Calculated properties

Crystal, Space group, Case, Theory, Density of states within about 0.4 eV of the Fermi level [states/eV per atom]
Zr₂Al₃, "Fdd2, orthorhombic", "Sn-on-Al substitution (10-fold site), on 1 of 18 sublattice sites", LDA, 0.548